First-principles data

Crystal & Space group & Method & Computed band gap [eV] \\
\hline
Ti3Ni4Sb4 & No. 215 & DFT-PBE & 0.63 \\
BaNiO2 & No. 43 & r2SCAN+U & 2.64 \\